## wurtzite InN [P63mc], interstitial P
HSE06 + a hydrogenic model with r²SCAN's band mass results
remark: an unsure finite-size correction; a lower state may be missing; this method missed its lab check
ε(+4/+3) − Ev: 0.59 eV
Ec − ε(+4/+3): 0.09 eV
ε(+3/+2) − Ev: 0.63 eV
Ec − ε(+3/+2): 0.05 eV
ε(+2/+1) − Ev: 0.66 eV
Ec − ε(+2/+1): 0.02 eV

## amorphous Al2O3 with 7.2 OH per nm², trichloro(cyclopentadienyl)hafnium adsorbed, 1.11 nm² cell, gas at 10 Pa
transition-state theory on rev-vdW-DF2//r²SCAN+rVV10 results
remark: not checked against measurements; includes a surface proton's move; one patch of a glass that a learned potential made; the slab has a lower form
log10 of the equilibrium fractional coverage of the molecular (non-dissociated) precursor state at 250 °C, ignoring its reactions: -1.2

## non-crystalline SiO₂ of normal mass density from a bond-switching simulation, reaction Si-O + HF → Si-F + H-O of one molecule with one Si-O bond, scission of a representative 1.61 Å bond, with 4 O around the attacked silicon and 2 Si subtending 141° at the leaving oxygen
PBE0-D3(BJ) on r²SCAN+rVV10 geometries results
remark: the glass is a bond-switching model; the highest of 2 saddles
calculated HOMO–LUMO gap of the transition-state cell at Γ: 7.98 eV

## gaseous TiHF3
PBE0-D3(BJ) results
electric dipole moment: 0.18 D
E(HOMO): -9.75 eV
calculated HOMO-LUMO separation: 6.80 eV
vibrational zero-point energy: 35.3 kJ/mol
standard-state entropy at 298 K: 299 J/(mol K)
strongest IR band position (harmonic): 821 1/cm

## hydroxylated hexagonal La₂O₃(0001) (10.0 OH/nm²), S atom (in C2H5S; bonded to C, and to La of the surface; accepting 4 H bonds from O) of reacted EtSH (split into C2H5S (on La) and H (on O)), surface coverage 0.83 nm⁻²
r²SCAN ΔSCF on r²SCAN+rVV10 geometries results
remark: not checked against measurements; one of several forms of this termination; the surface is metastable, as it has a lower form; other products may be lower; a little less sure, as it converged slowly
ΔEB(S 2p3/2) relative to S bound to H and C in C₂H₅SH(g): -4.33 eV
final-state (screening) part of the S 2p3/2 shift (relative to S bonded to H and C in gaseous EtSH): -1.92 eV

## reaction AcOH(g) → CH₂C(O)OH(g) + H(g), parent molecule: acetic acid
r²SCAN-D4//ωB97X-D3(BJ) results
remark: not checked against measurements
D_0: 3.96 eV

## amorphous In-Zn-O with In:Zn = 1:3, O atom (bonded to 1 In and 3 Zn at 1.98 to 2.12 Å), sample 4, generated by quenching, no defect introduced
r²SCAN with semicore states results
remark: such values missed their lab check; a learned potential made the glass; the sign means little, as η is near 1
¹⁷O QCC (C_Q): 1.27 MHz

## amorphous InGaZnO₄ quenched at 270 K/ps, O atom (neighbours Ga at 1.80 Å (which has 4 O), Ga at 1.85 Å (4 O), In at 2.24 Å (6 O)), defect-free quenched configuration #2, spectral broadening 1 eV, measured ZnO peak used as the energy calibration standard
LAK with a full core hole on r²SCAN geometries results
remark: not checked against measurements; a learned potential made the glass
O K-edge absorption intensity at the top of peak 1 of 2 (as a cross section): 1.23 Mb
cross section at the 2nd of 2 maxima in the O K-edge NEXAFS: 0.60 Mb